Compound; System; Method; Remark; Nearest-neighbour As–P distance, charge state +1 [Å]; Nearest-neighbour As–In distance, charge state 0 [Å]
indium phosphide; As_i defect; DD-RSH-CAM; the guest may have taken a host atom's site; 2.49; 2.55